Calculated properties

compound, case, method, remark, result
interstitial O₂ in an amorphous In–Ga–Zn oxide with atomic ratio In:Ga:Zn = 4:1:1, "void-adjacent site where it sits as triplet O₂ in charge state 0, neither O bonded to a metal, E_F at the CBM, relative to O₂ gas", HSE, "a learned potential made the glass; not checked against measurements, and a related check on crystals missed; without dispersion; one site in one model", formation energy (charge 0) 1.19 eV; formation energy (charge -1) 0.79 eV; formation energy (charge -2) 0.10 eV
Mo(OH)Cl₄* on Si-terminated Mo₃Si(110), -, RPBE//rev-vdW-DF2, the same calculation in rev-vdW-DF2 missed its lab check, "formation energy (against Mo(s), HCl(g), H2O(g) and H2(g)) -2.50 eV"
CHOH adsorbed on (101̄1)-oriented ε-TaN terminated by nitrogen atoms, -, RPBE//rev-vdW-DF2, "the same calculation in rev-vdW-DF2 missed its lab check; some starts fell apart, so it may be short-lived", "formation energy (against CH4(g), H2O(g) and H2(g)) 1.15 eV"
interstitial F in amorphous In-Ga oxide (In:Ga = 1:5), "at a site where it rests at charge -1 as a fluoride ion, with F bonded to Ga at 1.96 Å, In at 2.22 Å, Fermi level at the conduction band minimum, against ½F2", HSE06 (relaxed in HSE06), a learned potential made the glass; not checked against measurements; one site in one model, formation energy (charge -1) -3.12 eV
Cl interstitial in low-density amorphous InGaZnO₄ (4.75 g/cm³), "at a site where it is a chloride anion at net charge -1, Cl bound to Zn neighbors at 2.25 and 2.67 Å, electron chemical potential at the CBM, μ_Cl = ½μ(Cl₂)", HSE06 (relaxed in HSE06), a learned potential made the glass; not checked against measurements; one site in one model, formation energy (charge -1) -2.39 eV
BC/IrAl(110) with mixed Al/Ir termination, -, RPBE//rev-vdW-DF2, the same calculation in rev-vdW-DF2 missed its lab check, "formation energy (against BH3(g), CH4(g) and H2(g)) 1.81 eV"
CF3 adsorbed on Rh(211), -, RPBE//rev-vdW-DF2, the same calculation in rev-vdW-DF2 missed its lab check, "formation energy (against HF(g), CH4(g) and H2(g)) 2.76 eV"
atomic hydrogen bound to Ru(0001) in the presence of 2.5 preadsorbed Cp ligands per nm², in-plane cell area 1.59 nm², RPBE//rev-vdW-DF2, the same calculation in rev-vdW-DF2 missed its lab check on clean surfaces, formation energy (against H2(g)) -0.53 eV
Al(N(CH3)2) adsorbed on Al/Rh-terminated RhAl(110), -, optB88-vdW//rev-vdW-DF2, the same calculation in rev-vdW-DF2 missed its lab check, "formation energy (against Al(s), CH4(g), NH3(g) and H2(g)) -0.20 eV"
CH adsorbed on Mo(110) precovered with 6.2 O per nm², 1.12 nm² cell, rev-vdW-DF2, this method missed its lab check on clean surfaces, formation energy (against CH4(g) and H2(g)) 0.52 eV; change in adsorption energy from the clean surface (positive if weaker) 0.34 eV
self-trapped holes (a peroxide at charge +2) in amorphous In-Zn oxide (In:Zn = 1:2), "on atoms within a few Å of an O site at the top of the valence band, originally bonded to Zn at 1.91 Å, Zn at 2.00 Å, In at 2.11 Å, Zn at 2.40 Å, Fermi level at the conduction band minimum, against the perfect film", DD-PBE0, "a learned potential made the glass; not checked against measurements, and a related check on crystals missed; one site in one model", formation energy (charge +2) 3.07 eV
CH2 adsorbed on Si-terminated TiSi(210) (axes b < c < a), -, optB88-vdW//rev-vdW-DF2, the same calculation in rev-vdW-DF2 missed its lab check, formation energy (against CH4(g) and H2(g)) 0.65 eV